DFT results

r2SCAN+rVV10 run on I41/a CaMoO4(001) on Fm-3m BaTe(100) finished: work of separation = 0.656 J/m², shortest distance across = 2.88 Å, interface dipole = 0.213 eV
DFT-r2SCAN run on Os on CdTe(110) finished: interface energy = 2.47 J/m²
r2SCAN+rVV10 with HSE06 band edges run on orthorhombic InI(010)/hexagonal BN(0001) stack, coincidence cell 2 finished: valence offset (film less substrate) = 2.17 eV, conduction offset (film less substrate) = -1.93 eV
r2SCAN+rVV10 run on orthorhombic RuB2(001) on hexagonal WS2(0001) (remark: this method failed a lab check: work of separation) finished: work of separation = 1.34 J/m²
r2SCAN+rVV10 run on single-layer SnS2 supported on Os(0001) (remark: the sheet didn't stay whole) finished: unrelaxed work of separation = 7.07 J/m², spacing = 1.72 Å, work function of the contact = 5.41 eV, change of vacuum level on adding the sheet = 0.294 eV
r2SCAN+rVV10 run on trigonal Ta2C(0001) on rock-salt LiF(100), coincidence cell 2 (remark: this method failed a lab check: work of separation) finished: work of separation = 0.633 J/m²
DFT-r2SCAN run on amorphous Si0.7Zr0.3O2 in contact with 4H-SiC (remark: a learned potential made the glass) finished: insulator density = 2.93 g/cm³, insulator's optical permittivity = 2.62
r2SCAN+rVV10 run on P21/m HfSe3(001) on Fm-3m MgO(100) finished: work of separation = 0.338 J/m², shortest distance across = 3.24 Å, interface dipole = -0.0164 eV